Formula & Space group & Case & Theory & Energy relative to the unstrained structure [meV per atom] & Mean in-plane stress (negative in compression) [GPa] \\
\hline
AgCuGa$_{2}$Se$_{4}$ & No. 82 & under biaxial strain of +2% in the (001) plane, other dimensions fixed & SevenNet-l3i5 (machine-learned potential) & 6.682 & 2.114 \\
InAlN2 & P3m1 & +1% biaxial strain in the (10-10) plane & PET-MAD-S 1.6 (machine-learned potential) & 2.742 & 3.334 \\